## Al$_4$Hf$_3$C$_6$ (#166), +1.5% (0001) biaxial strain, out-of-plane dimension fixed
PBEsol results
average nearest-neighbor distance: 2.129 Å
shortest Al nearest-neighbour distance: 1.949 Å
d$_{max}$ from Al to its first coordination shell: 2.183 Å

## ZrNbN$_2$ (#123)
PW91 results
density of states within about 0.2 eV of the Fermi energy: 0.465 states/eV per atom